First-principles data

## hydroxylated monoclinic ZrO2(-111) surface (4.5 bridging OH/nm²), surface Zr atom (bonded to 6 O, and to 2 O of the adsorbate; 1.1 Å below the adsorbate-free surface's top heavy atom) beside reacted acetylacetone (enol) (split into C5H7O2 (on Zr) and H (on O)), coverage 0.75 per nm²
r²SCAN ΔSCF on r²SCAN+rVV10 geometries results
remark: its lab check passed, but had no case like this; other products may be lower; less sure for a transition metal in a compound
core-level Zr 3d5/2 binding-energy shift (relative to the substrate's own line): 0.45 eV
initial-state part of the Zr 3d5/2 shift (relative to the substrate's own line): 0.43 eV
final-state (screening) part of the Zr 3d5/2 shift (relative to the substrate's own line): 0.02 eV